compound, symmetry, case, theory, remark, result
C54 titanium digermanide, "Fddd, orthorhombic", "(010) surface, slab thickness = 13.0 Å", DFT-PBE, -, DOS near E_F (about ±0.2 eV) 0.485 states/eV per atom
alpha-TiCl3, R-3, -, DFT (LDA), -, DOS near E_F (about ±0.2 eV) 0.675 states/eV per atom; DOS spin polarization near E_F 97.32 %; largest local magnetic moment (spin contribution) 0.721 Bohr magnetons
ordered NiGe₀.₅Si₀.₅, "Pmn2₁, orthorhombic", "(100) surface, slab thickness = 6.8 Å", DFT-PBE, -, DOS near E_F (about ±0.2 eV) 0.460 states/eV per atom
tetragonal WSi2, I4/mmm, "(001) surface, 15.6 Å film", rev-vdW-DF2, -, DOS near E_F (about ±0.2 eV) 0.395 states/eV per atom
ordered Hf₀.₅Zr₀.₅N, "I4₁/amd, tetragonal", "(001) surface, slab thickness = 9.1 Å", DFT-r2SCAN, -, DOS near E_F (about ±0.2 eV) 0.398 states/eV per atom
iron(III) oxide, "R3̄c, rhombohedral", -, DFT-PBEsol, "doubtful: the average over energy may be far from the value at the Fermi level itself, and can even change the other way", DOS near E_F (about ±0.2 eV) 0.777 states/eV per atom
ordered W₀.₅Mo₀.₅Si₂, -, "(100)-cut slab, t_film ≈ 9 Å, surface ∥ parent {110}_tet, V replacing the outermost Mo", DFT-r2SCAN, -, DOS near E_F (about ±0.2 eV) 0.350 states/eV per atom; DOS spin polarization near E_F -30.89 %; largest local magnetic moment (spin contribution) 1.424 Bohr magnetons
nickel monosilicide, "Pmmn, orthorhombic", "(001) surface, slab thickness = 4.7 Å", DFT (LDA), doubtful, DOS near E_F (about ±0.2 eV) 0.353 states/eV per atom
NiAu, C2/m, "(001) surface, 17.1 Å film", DFT-PBEsol, -, DOS near E_F (about ±0.2 eV) 1.264 states/eV per atom; DOS spin polarization near E_F -64.70 %; largest local magnetic moment (spin contribution) 0.596 Bohr magnetons
Co, -, "(0001) film, about 8 Å thick, with Ni for the outermost Co", DFT-PBEsol, -, DOS near E_F (about ±0.2 eV) 1.106 states/eV per atom; DOS spin polarization near E_F -70.70 %; largest local magnetic moment (spin contribution) 1.630 Bohr magnetons
MoOs, "P6̄m2, hexagonal", "(112̄0) surface, slab thickness = 5.5 Å", DFT-PBE, -, DOS near E_F (about ±0.2 eV) 0.919 states/eV per atom
La3Pb7, Cmmm, "(100) surface, 9.5 Å film", DFT-r2SCAN, doubtful, DOS near E_F (about ±0.2 eV) 0.540 states/eV per atom
MgAl₂, -, "(0001)-cut slab, parent-cubic {111} orientation, with a thickness of about 7 Å", DFT-PBEsol, doubtful, DOS near E_F (about ±0.2 eV) 0.604 states/eV per atom
Al₂Cu, "Cmcm, orthorhombic", -, PBE+D3, -, DOS near E_F (about ±0.2 eV) 0.347 states/eV per atom
CuPt, "P4/mmm, tetragonal", "(110) surface, slab thickness = 7.8 Å", DFT-PBEsol, doubtful, DOS near E_F (about ±0.2 eV) 0.873 states/eV per atom
CuAuSn, -, "(001)-cut slab, t_film ≈ 13 Å, surface ∥ parent {001}_tet, In replacing the outermost Sn", PW91, doubtful, DOS near E_F (about ±0.2 eV) 0.399 states/eV per atom
TiGeSi, "C2/c, monoclinic", "(001) surface, slab thickness = 8.6 Å", WC, -, DOS near E_F (about ±0.2 eV) 0.850 states/eV per atom
In₆Al, "C2/m, monoclinic", "(100) surface, slab thickness = 17.5 Å", DFT-r2SCAN, -, DOS near E_F (about ±0.2 eV) 0.383 states/eV per atom
Ru, -, "(0001) film, about 13 Å thick, with Pt for the outermost Ru", DFT (LDA), -, DOS near E_F (about ±0.2 eV) 0.948 states/eV per atom
orthorhombic NiGe, Pnma, "(100) surface, 7.9 Å film", DFT-r2SCAN, -, DOS near E_F (about ±0.2 eV) 0.531 states/eV per atom
IrPtSi2, Pmc21, -, rev-vdW-DF2, -, DOS near E_F (about ±0.2 eV) 0.146 states/eV per atom
Mg₃Sc, -, "(111)-cut slab, approximately 8 Å thick, with Pt on the outermost Mg sites", revPBE, -, DOS near E_F (about ±0.2 eV) 0.811 states/eV per atom
In, Im-3m, "(001) surface, 5.7 Å film", DFT-PBEsol, -, DOS near E_F (about ±0.2 eV) 0.607 states/eV per atom
Rh₂Al₉, -, "(001)-cut slab, approximately 9 Å thick, with Pt on the outermost Al sites", DFT (LDA), -, DOS near E_F (about ±0.2 eV) 0.450 states/eV per atom
Ge₂SiC, "P3m1, trigonal", "(112̄0) surface, slab thickness = 5.3 Å", DFT (LDA), doubtful, DOS near E_F (about ±0.2 eV) 0.199 states/eV per atom
rutile vanadium dioxide, "P4₂/mnm, tetragonal", "(100) surface, slab thickness = 6.9 Å", vdW-DF-cx, -, DOS near E_F (about ±0.2 eV) 0.414 states/eV per atom; DOS spin polarization near E_F 91.26 %; largest local magnetic moment (spin contribution) 1.459 Bohr magnetons
B19 Mg₀.₅Cd₀.₅, -, -, DFT (LDA), -, DOS near E_F (about ±0.2 eV) 0.336 states/eV per atom
ZrTi₂N₃, "C2/m, monoclinic", "(100) surface, slab thickness = 13.0 Å", DFT-PBEsol, -, DOS near E_F (about ±0.2 eV) 0.377 states/eV per atom
LaIrP, "I4₁md, tetragonal", "(110) surface, slab thickness = 7.3 Å", DFT-r2SCAN, -, DOS near E_F (about ±0.2 eV) 0.446 states/eV per atom
HfZrCN, "P2₁/m, monoclinic", -, DFT-PBEsol, -, DOS near E_F (about ±0.2 eV) 0.254 states/eV per atom
VNbCN, "P3m1, trigonal", "(112̄0) surface, slab thickness = 8.7 Å", DFT-PBE, -, DOS near E_F (about ±0.2 eV) 0.704 states/eV per atom
ordered CdSe₀.₅Te₀.₅, "P4/nmm, tetragonal", -, DFT-r2SCAN, -, DOS near E_F (about ±0.2 eV) 0.218 states/eV per atom